Simulation summary

* N2H6AsF5 (space group Ama2): r2SCAN+rVV10 mean Bader charge on arsenic atoms 2.08 e, mean Bader charge on nitrogen atoms -0.86 e, mean Bader charge on hydrogen atoms 0.56 e, mean Bader charge on fluorine atoms -0.74 e
* Cs3AsBr6 (space group P2_1/c): r2SCAN+rVV10 mean Bader charge on cesium atoms 0.85 e, mean Bader charge on arsenic atoms 1.09 e, mean Bader charge on bromine atoms -0.61 e
* GaFeBi2O6 (space group P1): r2SCAN+U mean Bader charge on bismuth atoms 1.94 e, mean Bader charge on iron atoms 1.86 e, mean Bader charge on gallium atoms 1.97 e, mean Bader charge on oxygen atoms -1.28 e
* Sn2BaO3 (space group Imma): DFT (r2SCAN) mean Bader charge on barium atoms 1.61 e, mean Bader charge on tin atoms 1.25 e, mean Bader charge on oxygen atoms -1.37 e
* UCs2Br5F (space group Cm): r2SCAN+U mean Bader charge on cesium atoms 0.88 e, mean Bader charge on uranium atoms 2.36 e, mean Bader charge on bromine atoms -0.68 e, mean Bader charge on fluorine atoms -0.71 e
* C13H16N4O5 (space group Cc): r2SCAN+rVV10 mean Bader charge on carbon atoms 0.57 e, mean Bader charge on hydrogen atoms 0.25 e, mean Bader charge on oxygen atoms -1.24 e, mean Bader charge on nitrogen atoms -1.30 e
* V3C2 (space group R-3c): DFT (r2SCAN) mean Bader charge on vanadium atoms 1.24 e, mean Bader charge on carbon atoms -1.86 e
* CdSr2P2 (space group Cmc2_1): r2SCAN+rVV10 mean Bader charge on strontium atoms 1.42 e, mean Bader charge on cadmium atoms 0.34 e, mean Bader charge on phosphorus atoms -1.60 e
* Zn2CaAs2 (space group P-3m1): DFT (r2SCAN) mean Bader charge on calcium atoms 1.45 e, mean Bader charge on zinc atoms 0.57 e, mean Bader charge on arsenic atoms -1.29 e
* PuAgTlS3 (space group Cmcm): DFT (r2SCAN) mean Bader charge on thallium atoms 0.66 e, mean Bader charge on silver atoms 0.32 e, mean Bader charge on plutonium atoms 1.93 e, mean Bader charge on sulfur atoms -0.97 e
* ZnCu3La2 (space group Fmmm): DFT (r2SCAN) mean Bader charge on lanthanum atoms 1.40 e, mean Bader charge on copper atoms -0.75 e, mean Bader charge on zinc atoms -0.56 e
* NbTaCTe2 (space group P3m1): r2SCAN+rVV10 mean Bader charge on tantalum atoms 1.60 e, mean Bader charge on niobium atoms 1.44 e, mean Bader charge on carbon atoms -1.95 e, mean Bader charge on tellurium atoms -0.55 e
* CuRuZr2 (space group P4/mmm): DFT (r2SCAN) mean Bader charge on zirconium atoms 1.42 e, mean Bader charge on ruthenium atoms -1.78 e, mean Bader charge on copper atoms -1.06 e
* Ni3Sb (space group Pm-3m): DFT (r2SCAN) mean Bader charge on nickel atoms -0.10 e, mean Bader charge on antimony atoms 0.30 e
* GeV4Te4S4 (space group F-43m): DFT (r2SCAN) mean Bader charge on germanium atoms 0.41 e, mean Bader charge on vanadium atoms 1.36 e, mean Bader charge on tellurium atoms -0.49 e, mean Bader charge on sulfur atoms -0.98 e
* RuPaP (space group P-6m2): DFT (r2SCAN) mean Bader charge on protactinium atoms 1.73 e, mean Bader charge on ruthenium atoms -0.73 e, mean Bader charge on phosphorus atoms -0.99 e
* Pt3RhNi2 (space group P4/mmm): DFT (r2SCAN) mean Bader charge on nickel atoms 0.44 e, mean Bader charge on rhodium atoms 0.20 e, mean Bader charge on platinum atoms -0.36 e
* PtCo2La6 (space group P-31m): r2SCAN+rVV10 mean Bader charge on lanthanum atoms 0.81 e, mean Bader charge on cobalt atoms -1.52 e, mean Bader charge on platinum atoms -1.81 e
* AlIn3Ir2Ca2 (space group Cm): DFT (r2SCAN) mean Bader charge on calcium atoms 1.38 e, mean Bader charge on iridium atoms -2.18 e, mean Bader charge on indium atoms 0.06 e, mean Bader charge on aluminum atoms 1.42 e
* Ba3AgBi6Se13 (space group P21/m): r2SCAN+rVV10 mean Bader charge on silver atoms 0.46 e, mean Bader charge on barium atoms 1.46 e, mean Bader charge on bismuth atoms 1.13 e, mean Bader charge on selenium atoms -0.89 e
* Sn2Sr6N (space group P-3m1): DFT (r2SCAN) mean Bader charge on strontium atoms 1.24 e, mean Bader charge on tin atoms -2.51 e, mean Bader charge on nitrogen atoms -2.01 e
* Zn2ScY3 (space group Pmc2_1): DFT (r2SCAN) mean Bader charge on yttrium atoms 1.25 e, mean Bader charge on scandium atoms 1.10 e, mean Bader charge on zinc atoms -2.42 e
* CdCsIBr2 (space group P2_1/m): r2SCAN+rVV10 mean Bader charge on cesium atoms 0.83 e, mean Bader charge on cadmium atoms 0.97 e, mean Bader charge on iodine atoms -0.56 e, mean Bader charge on bromine atoms -0.62 e
* Ba4NaGe3S10Cl (space group P6_3): r2SCAN+rVV10 mean Bader charge on sodium atoms 0.86 e, mean Bader charge on barium atoms 1.53 e, mean Bader charge on germanium atoms 1.41 e, mean Bader charge on sulfur atoms -1.04 e, mean Bader charge on chlorine atoms -0.85 e